Calculated properties

formula  case  theory  remark  activation energy relative to the separately adsorbed reactants [eV]
reaction Mo(N(CH3)2)4* + H* → Mo(N(CH3)2)3* + HN(CH3)2* on Mo(110) precovered with 4.6 H per nm²  lateral cell area: 1.75 nm²  RPBE//rev-vdW-DF2  -  1.47
the reaction cyclo[C(CH2CH2)CHCHCHCHCH]* + O* → cyclo[C(CHCH2)CHCHCHCHCH]* + OH* on Ru(10-15)  -  optB88-vdW//rev-vdW-DF2  the same calculation in rev-vdW-DF2 missed its lab check; a lower path, on which other bonds change too, may exist  1.69